First-principles data

Calculations on a Ti atom (in ClHOTi; bonded to O and Cl, and to 2 O of the surface) of the adsorbed product of the step (O)2TiCl2* + H2O → (O)2TiCl(OH)* + HCl (earlier: TiCl4 binds at O-H and loses Cl as HCl, then the grafted group loses Cl as HCl to another O-H) on hydroxylated anatase TiO2(001), with 4.7 terminal OH per nm² (coverage 0.78 per nm²) with PBEsol ΔSCF on r2SCAN+rVV10 geometries (remark: its lab check passed, but had no case like this; the real surface's full reconstruction is left out; the product may have lower forms; less sure for a transition metal in a compound) yield a Ti 2p3/2 relative binding energy (substrate line set to zero) of -0.39 eV.

Calculations on a surface Ti atom (bonded to 5 N, and to C of the adsorbate; 0.1 Å below the adsorbate-free surface's top heavy atom; one of 2 alike) beside intact adsorbed BMe3 on bare TiN(100) (coverage 0.86 per nm²) with PBEsol ΔSCF on r2SCAN+rVV10 geometries (remark: its lab check passed, but had no case like this) yield a Ti 2p3/2 relative binding energy (substrate line set to zero) of 0.04 eV.